DFT results

compound & system & theory & remark & common logarithm of the net per-site reaction rate in s⁻¹ at 150 °C, competition from other reactions ignored & common logarithm of the net per-site reaction rate in s⁻¹ at 250 °C, competition from other reactions ignored & common logarithm of the net per-site reaction rate in s⁻¹ at 350 °C, competition from other reactions ignored \\
\hline
a-SiO$_{2}$ (4.1 OH/nm²) & reaction [C6H5O]* + Ru(tmm)(CO)3 → [C6H5O]Ru(tmm)(CO)2* + CO (Ru(tmm)(CO)3 = tricarbonyl(trimethylenemethane)ruthenium) at a full inhibitor layer of phenol (bound by phenol + OH* → C6H5O* + H2O; 4.1 per nm²), less one molecule per cell,, 1.45 nm² cell, gas at 10 Pa & transition-state theory on r²SCAN+rVV10 & not checked against measurements; from a constrained structure, not a true saddle; one patch of a glass that a learned potential made; the slab has a lower form; with estimated vibrations & -24.7 & -20.3 & -17.3 \\